Computed values

Pd4BiP (Cm, No. 8)
functional: r2SCAN
mean separation ⟨d⟩ between phosphorus and its 6 closest neighbors: 2.399 angstrom
mean separation ⟨d⟩ between bismuth and its 6 closest neighbors: 2.821 angstrom

Ga8AsP3Sb4 (C2/m)
functional: r2SCAN
mean separation ⟨d⟩ between phosphorus and its 6 closest neighbors: 2.556 angstrom
mean separation ⟨d⟩ between arsenic and its 6 closest neighbors: 2.614 angstrom